{"formula": "cubic Sr₆N₂BiAs", "sg": "Fm-3m", "case": "on the lattice of Sr6N2BiSb", "xc": "HSE06 hybrid DFT", "calculated smallest direct gap [eV]": 1.125}
{"formula": "body-centered cubic argon", "xc": "HISS", "calculated smallest direct gap [eV]": 11.07, "lab value": "Ar (solid, Fm-3m): band gap 14.16 eV"}
{"formula": "hexagonal RbKBa₂Sb₂", "sg": "P-6m2", "case": "on the lattice of CsKBa2Sb2", "xc": "MN12-SX", "calculated smallest direct gap [eV]": 0.846}
{"formula": "SrO2", "sg": "Pnma", "xc": "PBEsol+D3", "calculated smallest direct gap [eV]": 2.929}
{"formula": "monoclinic Al₂Ga₂SSe₅", "sg": "Cm", "xc": "PBE0", "calculated smallest direct gap [eV]": 2.037}
{"formula": "monoclinic NaBi₂S₃F", "sg": "P2₁/m", "xc": "HSE06 hybrid DFT", "calculated smallest direct gap [eV]": 2.511, "median energy of the optical transitions [eV]": 4.688}
{"formula": "trigonal Ga₄Al₄Se₇S", "sg": "P3m1", "case": "at 4.5 GPa", "xc": "rVV10", "calculated smallest direct gap [eV]": 0.876}
{"formula": "monoclinic C₄HN₅", "sg": "P2₁/c", "case": "+2.4% biaxial strain in the (010) plane, other dimensions held", "xc": "rVV10", "calculated smallest direct gap [eV]": 3.928}
{"formula": "triclinic HfZrPdS₆", "sg": "P1", "case": "+2% biaxial strain in the (010) plane", "xc": "r2SCAN meta-GGA", "calculated smallest direct gap [eV]": 1.109}
{"formula": "monoclinic BeCuGaSe₃", "sg": "Cc", "case": "-1% biaxial strain in the (001) plane", "xc": "HSE06 hybrid DFT", "calculated smallest direct gap [eV]": 2.262, "energy relative to the unstrained cell [meV/atom]": 2.129, "mean in-plane stress, positive in tension [GPa]": -1.698}
{"formula": "orthorhombic SnCd₃SeTe₃", "sg": "Amm2", "case": "+1.5% shear strain between [100] and [010]", "xc": "HSE06 hybrid DFT", "calculated smallest direct gap [eV]": 1.437, "energy relative to the unstrained cell [meV/atom]": 0.239, "shear stress [GPa]": 0.165}
{"formula": "triclinic C₁₂H₁₀Br₂CdN₂O₄", "sg": "P-1", "case": "on the lattice of C12H10Cl2CdN2O4", "xc": "HSE06+D3", "calculated smallest direct gap [eV]": 3.280}